DFT results

Compound	Case	Theory	Remark	Adsorption energy before reaction (negative if bound) [eV]	Reaction energy (from the separated reactants to the separated products) [eV]	Reaction energy (from the separated reactants to the adsorbed products, before desorption) [eV]	Desorption energy of the gaseous product [eV]
β-Si₃N₄(0001) terminated with 6.0 NH₂ and 6.0 NH groups per nm²	reaction N-H* + SiH3(NEt2) → N-SiH3* + HNEt2 (first ligand exchange), lateral cell size 1.50 nm²	HSE06-D3(BJ)//r²SCAN+rVV10	not checked against measurements	-0.59	-0.48	-0.78	0.30